DFT results

Crystal  Space group  System  Theory  Nearest-neighbor H–P distance [Å]  Nearest-neighbor H–Al distance [Å]  2nd shortest H-Al interatomic distance around H [Å]  d(H–P) for the 2nd–3rd nearest P atoms [Å]  Distance from H to each of its 3rd to 4th closest Al neighbors [Å]
zinc-blende AlP  F-43m  interstitial H, charge +1  hybrid DFT (HSE06)  1.42  1.88  2.89  3.06  3.09